[DFT (LDA)] C15 NbCo2 in Fd-3m, neutral Nb-on-Co antisite, 24-atom cell, Nb-rich (remark: doubtful: it includes the strain energy of another functional's geometry): formation energy = -0.16 eV
[DFT (r2SCAN)] orthorhombic ZnSiO3 in #44, N on the O site (site 4 of 4), 5.56% N doping: net spin moment of the cell = 1 μB, largest spin moment on one atom = 0.535 μB
[rev-vdW-DF2] TlAlSe2 in I4/mcm: formation energy = -0.79 eV/atom
[SevenNet-0 (machine-learned potential)] trigonal Lu2YBi3O9 in #157: bulk modulus = 130 GPa
[DFT-PBEsol] tetragonal BPS4 in #82, (100) slab, 7.9 Å thick film: ionization potential = 5.61 eV
[PET-MAD-S 1.6+D3(BJ) (machine-learned potential)] rhombohedral ordered AlAs0.5Sb0.5 in #160, (11-20) slab, 10.4 Å thick film: surface energy = 0.80 J/m2
[vdW-DF-cx] trigonal WSSe in #164, 2D form, thickness 1 layer (remark: doubtful: it includes the strain energy of another functional's geometry): formation energy = -0.69 eV/atom
[PBE+D3(BJ)] monoclinic SeS2 in #5: density = 3.406 g/cm³, mean distance to the nearest neighbour = 2.145 Å, mean distance from Se to its 2 nearest neighbours = 2.273 Å, mean distance from S to its 2 nearest neighbours = 2.177 Å
[DFT-PBEsol] ZrSiO4, (001) film, about 8 Å thick, with Se for the outermost O: electron affinity = 4.50 eV
[DFT (r2SCAN)] tetragonal Pb3STe2 in #139, neutral interstitial O, 30-site supercell: theoretical widest gap near the Fermi level = 0.817 eV, theoretical gap between filled and empty levels = 0.000 eV
[MACE-MPA-0+D3(BJ) (machine-learned potential)] cubic ordered TiCoSb0.75As0.25 in #215: volume = 16.0 Å³/atom
[DFT-PBE] tetragonal ordered Sc0.5Al0.5N in #123, (110) slab, 17.2 Å thick film: electron affinity = 2.54 eV